{"compound": "tetragonal In₃Ga₂P₄As", "space_group": "I4̄m2", "method": "r2SCAN", "E_form [eV atom⁻¹]": -0.4}
{"compound": "tetragonal NiCu₄S₅", "space_group": "I4̄", "method": "r2SCAN", "E_form [eV atom⁻¹]": -0.3}
{"compound": "La3RuAl", "space_group": "Fmmm", "method": "r2SCAN", "E_form [eV atom⁻¹]": -0.3}
{"compound": "rhombohedral CdZn₃S₃Te", "space_group": "R3m", "method": "LDA", "E_form [eV atom⁻¹]": -0.6}
{"compound": "trigonal Na₂TeF₆", "space_group": "P3̄1m", "system": "P3̄1m-ordered, unlike-pair fraction 33%", "method": "PET-MAD-S 1.6+D3(BJ) (machine-learned potential)", "E_form [eV atom⁻¹]": -2.2}
{"compound": "tetragonal Ca₂Ir₄ZnPb₃", "space_group": "P4̄m2", "method": "TM", "E_form [eV atom⁻¹]": 0.0}
{"compound": "cubic Cr₄AgZnTe₈", "space_group": "F4̄3m", "method": "PBEsol", "E_form [eV atom⁻¹]": -0.2}
{"compound": "hexagonal Mo₃GaC₂", "space_group": "P6₃/mmc", "method": "GAM", "E_form [eV atom⁻¹]": 0.2}
{"compound": "monoclinic Re₂SiGe", "space_group": "P2₁", "method": "r2SCAN", "E_form [eV atom⁻¹]": -0.1}
{"compound": "trigonal TiW₂S₂Se₄", "space_group": "P3m1", "method": "MS2", "remark": "doubtful: it includes the strain energy of another functional's geometry", "E_form [eV atom⁻¹]": -0.8}
{"compound": "rhombohedral NiTe₂", "space_group": "R3̄m", "method": "rVV10", "E_form [eV atom⁻¹]": -0.1, "expt.": "NiTe2 (P-3m1): formation enthalpy = -21 kcal/mol, or -0.304 eV/atom (298 K)"}
{"compound": "tetragonal Sc₅In₄Ge", "space_group": "P4/mmm", "method": "OFR2", "remark": "doubtful: it includes the strain energy of another functional's geometry", "E_form [eV atom⁻¹]": -0.5}
{"compound": "monoclinic Sr₂MgGa₂As₄", "space_group": "C2/m", "method": "MACE-MPA-0 (machine-learned potential)", "E_form [eV atom⁻¹]": -0.7}
{"compound": "trigonal Hf₃Ta₂AlC₂", "space_group": "P3m1", "method": "HSE06", "remark": "doubtful: it includes the strain energy of another functional's geometry", "E_form [eV atom⁻¹]": -0.6}
{"compound": "tetragonal Ge₂Mg₃ZnO₆", "space_group": "P4mm", "method": "HSE06", "remark": "doubtful: it includes the strain energy of another functional's geometry", "E_form [eV atom⁻¹]": -1.7}
{"compound": "trigonal YZrSbO₆", "space_group": "P312", "method": "PBEsol", "E_form [eV atom⁻¹]": -2.8}
{"compound": "cubic TbRu₄Au", "space_group": "F4̄3m", "method": "PBEsol", "E_form [eV atom⁻¹]": 0.1}
{"compound": "BeCd6S7", "space_group": "R3m", "method": "r2SCAN", "E_form [eV atom⁻¹]": -0.8}
{"compound": "monoclinic Ag₂CdSiS₃Te", "space_group": "Pc", "method": "PET-OMat-S (machine-learned potential)", "E_form [eV atom⁻¹]": -0.4}
{"compound": "orthorhombic Ti₄SnN₂", "space_group": "Cmcm", "method": "PBEsol", "E_form [eV atom⁻¹]": -1.3}
{"compound": "monoclinic Ni₃S", "space_group": "C2/m", "method": "r2SCAN", "E_form [eV atom⁻¹]": -0.2}
{"compound": "hexagonal Ti₃Cu₄SiGe", "space_group": "P6̄2m", "method": "OFR2", "remark": "doubtful: it includes the strain energy of another functional's geometry", "E_form [eV atom⁻¹]": -0.4}
{"compound": "tetragonal ZnHfN₂", "space_group": "I4₁/amd", "method": "LDA", "E_form [eV atom⁻¹]": -1.2}
{"compound": "TaNiSi3", "space_group": "Cmmm", "method": "HSE06", "E_form [eV atom⁻¹]": -0.2}